pair of neutral F and Xe atoms in vacuum, screened-to-unscreened ratio of the internuclear potential, for the lowest state found by scalar-relativistic r2SCAN (remark: not checked against measurements) -> screening function of the repulsive pair potential at 1.1 Å 0.00761, screening function of the repulsive pair potential at 1.2 Å 0.00504, screening function of the repulsive pair potential at 1.3 Å 0.00333, screening function of the repulsive pair potential at 1.4 Å 0.00218, screening function of the repulsive pair potential at 1.5 Å 0.00141, screening function of the repulsive pair potential at 1.6 Å 0.000879
monoclinic P21/c ZrO2 with 3.12% cation-site Mg doping and 1.56% of O sites vacant for charge compensation, fully relaxed, single Zr31MgO63 SQS by HSE06 on r2SCAN+rVV10 geometries (remark: not checked against measurements) -> energy difference from the polar Pca2_1 phase, E − E(Pca2_1) -62.5 meV per formula unit
elementary reaction chain-C6* → CCCCC* + C* over Ir(211), chain-C6: a chain of bare carbon atoms by optB88-vdW//rev-vdW-DF2 (remark: the same calculation in rev-vdW-DF2 missed its lab check; a much lower path may exist) -> energy barrier for the surface reaction from the adsorbed initial state 0.98 eV
SiC [P63mc], N on Si's site at the triple Shockley stacking fault (5,3) on (0001), 4H polytype, Zhdanov numbers counted towards the Si face, charge +1 by HSE06 on r2SCAN geometries (VASP) (remark: not checked against measurements; uncertain by about 0.01 eV from the potential step across the fault) -> energy change on moving the guest from a bulk cubic site on its lower-energy side of the polar fault to the site nearest the fault plane (negative if bound) 0.193 eV, energy change on moving the guest from a bulk cubic site on its lower-energy side of the polar fault to the lowest-energy site near the fault (negative if bound) 0.115 eV
a Si dangling bond (backed by two Ge and one O) with As in place of the Si near the interface of HfO2/SiO2 on Si0.75Ge0.25(001) strained to Si, 0.4 Å into the Si0.75Ge0.25 from interface 4, the lower (001) face of Si0.75Ge0.25 against SiO2 by DFT-HSE06 (remark: one site in one model; shallow levels aren't counted) -> thermodynamically stable charge state for all Fermi levels in the Si0.75Ge0.25 gap 0.00 e
gaseous OsO2Cl, name: chlorodioxoosmium by binary-encounter-Bethe (BEB) theory on Hartree-Fock orbitals with an ωB97M-V threshold (remark: not checked against measurements; Hartree-Fock's electronic state may differ from DFT's) -> total ionization cross section at an incident electron energy of 12 eV 0.0953 Å², total ionization cross section at an incident electron energy of 15 eV 0.631 Å², total ionization cross section at an incident electron energy of 20 eV 2.42 Å², total ionization cross section at an incident electron energy of 30 eV 5.45 Å², total ionization cross section at an incident electron energy of 50 eV 8.25 Å², total ionization cross section at an incident electron energy of 70 eV 9.12 Å²
the gas-phase dissociation dmbd → CH3C(CH2)C(CH2)2 + H, parent molecule: 2,3-dimethyl-1,3-butadiene by r2SCAN-D4//ωB97X-D3(BJ) (remark: not checked against measurements) -> bond strength (BDE, 0 K) 3.60 eV
gas-phase dissociative ionization e⁻ + TaMe2 → TaMe⁺ + CH3 + 2 e⁻ by ωB97M-V//ωB97X-D3(BJ) (remark: not checked against measurements) -> thermodynamic threshold energy at 0 K 10.05 eV